LiMg14Ni4TcO20(001) slab (space group P2_1/m), on: cation by r2SCAN+U → energy change upon CO adsorption on a metal or metalloid ion -1.59 eV, energy change upon H2O adsorption on a metal or metalloid ion -0.68 eV, ΔΔE_ads(CO − H2O) at a metal/metalloid ion site -0.91 eV
Rh4PdCu4Zn7Ge2 (space group P4/mmm) by DFT (r2SCAN) → enthalpy of formation -0.32 eV per atom
chalcopyrite MgSiP2 (space group I-42d) by DFT (r2SCAN) → net magnetization 0.00 Bohr magnetons per atom
Sr3YAlNb4SiO14 (space group P21) by DFT (r2SCAN) → V/N 13.2 Å3/atom
TiTaTc2 (space group Fm-3m) by DFT (r2SCAN) → density ρ 11.47 g/cm3, decomposition energy ΔE_d (compound minus competing phases) -15 meV per atom, atomisation energy per atom 6.88 eV per atom, total density of states (TDOS) at E_F 0.74 per eV per atom
CaLaCu4 (space group P6/mmm) by DFT (r2SCAN) → elastic shear modulus 18 GPa, modulus of elasticity in tension 49 GPa
Ni6Ge3Sb (space group C2) by DFT (r2SCAN) → net magnetization 0.00 Bohr magnetons per atom
CrCl2F (space group Immm) by r2SCAN+U+rVV10 → net magnetization 0.00 Bohr magnetons per atom
LiLu2CuSe4 (space group Pm), (201) surface by r2SCAN+rVV10 → specific surface energy 0.58 J/m²
Co2Ni5Ga4Sb4(001) slab (space group C2/m) by DFT (r2SCAN) → r2SCAN-calculated energy of nondissociative adsorption of CH4 -0.07 eV
CsRu4GaAl2Ge(001) slab (space group P4/nmm) by r2SCAN+rVV10 → work function 2.09 eV
Gd2Si2O7 (gadolinium disilicate) (space group P2_1/c) by DFT (r2SCAN) → particle flatness (Wulff model) 1.29, area fraction of the dominant facet family in the Wulff shape 41 %, ECS sphericity 0.82